First-principles data

crystal & system & functional & remark & result \\
\hline
O-site N dopant in amorphous InGaZnO (In/Ga/Zn = 2/2/1) & O site originally coordinated by Ga (1.86 Å) and two In (2.09 and 2.23 Å) & HISS & a learned potential made the glass; not checked against measurements, and a related check on crystals missed; a single hole may be bound too weakly; one site in one model; includes a lasting rearrangement of the glass & transition level below conduction band (+1/0) 1.77 eV; transition level above valence band (+1/0) 1.88 eV \\
single Y atom adsorbed on a suspended h-BN monolayer & - & r2SCAN+rVV10 + SOC & the electrons may not be bound; the conduction band edge is a weakly bound state; such values missed their lab check & transition level below conduction band (0/-1) 0.40 eV \\
O-site N dopant in amorphous InGaZnO (In/Ga/Zn = 4/1/1) & O site with Zn–O = 2.02 Å and In–O = 2.16, 2.16, 2.39 Å before defect formation & HISS & a learned potential made the glass; not checked against measurements, and a related check on crystals missed; one site in one model & transition level below conduction band (+1/-1) 1.09 eV; transition level above valence band (+1/-1) 2.01 eV \\
low-density amorphous InGaZnO₄ (mass density 5.53 g/cm³) containing an O_i defect & site with a peroxide configuration at q = 0, O–Ga = 1.91 Å and O–Zn = 2.02 Å on one O, O–Zn = 1.90 Å and O–In = 2.20 Å on the other & HSE06 & a learned potential made the glass; not checked against measurements, and a related check on crystals missed; a single hole may be bound too weakly; one site in one model; includes a lasting rearrangement of the glass; a lower form of another sort isn't counted & transition level below conduction band (0/-1) 0.81 eV; transition level below conduction band (-1/-2) 1.63 eV; transition level above valence band (0/-1) 1.79 eV; transition level above valence band (-1/-2) 0.98 eV \\
H_i in a-In-Ga-O (In:Ga = 3:1) & average over samples & HSE06 (relaxed in HSE06) & a learned potential made the glass; not checked against measurements; the RPA puts such levels lower in energy; some of its traps are shallow in r2SCAN, and may ionise in a larger cell & transition level below conduction band (+1/-1, between each charge's most stable site) -0.78 eV \\
O_i in a-In-Zn-O (In:Zn = 1:1) & at a site where it rests at charge 0 as a peroxide ion, with O bonded to Zn at 2.04 Å, In at 2.21 Å, Zn at 2.27 Å, and O bonded to Zn at 2.07 Å, In at 2.17 Å, Zn at 2.28 Å & DD-PBE0 & a learned potential made the glass; not checked against measurements, and a related check on crystals missed; one site in one model & transition level below conduction band (0/-2) 0.77 eV; transition level above valence band (0/-2) 1.84 eV \\
O_i in a-In-Zn-O (In:Zn = 5:1) & where, in charge state 0, a peroxide bond joins an O lying 2.11 and 2.27 Å from two In atoms to an O lying 2.15 Å from Zn and 2.23 and 2.23 Å from two In atoms & HISS & a learned potential made the glass; not checked against measurements, and a related check on crystals missed; a single hole may be bound too weakly; one site in one model & transition level below conduction band (0/-1) -0.26 eV; transition level below conduction band (-1/-2) 1.64 eV; transition level above valence band (0/-1) 3.07 eV; transition level above valence band (-1/-2) 1.17 eV \\
substitutional N at the O site in amorphous In₂O₃ & site: O, original coordination: 4 In (2.06, 2.13, 2.21, 2.44 Å) & HSE06 (relaxed in HSE06) & a learned potential made the glass; not checked against measurements, and a related check on crystals missed; the RPA puts such levels lower in energy; one site in one model & transition level below conduction band (+1/-1) 0.35 eV \\